Simulation summary

According to r²SCAN+SOC, WMoSiGe3 [Cm] has a density of states within about 0.2 eV of the Fermi level of 0.140 states/eV per atom.
According to HSE06, a (110)-oriented surface of AuCu [#221] (8.6 Å thick film) (remark: doubtful) has a density of states within about 0.2 eV of the Fermi level of 0.301 states/eV per atom.
According to PBEsol, a (100)-oriented slab of Ni₂AuZn (film thickness ~8 Å, plane indexed on the ordered lattice, Cu replacing the outermost Au atoms) has a density of states within about 0.2 eV of the Fermi level of 0.998 states/eV per atom, a spin polarisation near the Fermi level of -17.12 % and a largest spin moment on one atom of 0.105 μB.
At the r²SCAN+rVV10 level, a (100)-oriented surface of Fe₂Pt₂PdNi₂ [#12] (8.1 Å thick film) shows a density of states within about 0.2 eV of the Fermi level of 0.730 states/eV per atom, a spin polarisation near the Fermi level of -62.55 % and a largest spin moment on one atom of 3.299 μB.